Computed values

| Crystal | Space group | Theory | Plasma frequency [eV] | Rms Fermi velocity [×10⁵ m/s] | Resistivity times mean free path [×10⁻¹⁶ Ω m²] | Lowest plasma frequency [eV] | Highest plasma frequency [eV] | Resistivity times mean free path along best axis [×10⁻¹⁶ Ω m²] |
|---|---|---|---|---|---|---|---|---|
| AuPdTe₄ | P2/m | r2SCAN+rVV10 | 4.76 | 6.76 | 15.9 | 4.40 | 5.11 | 14.3 |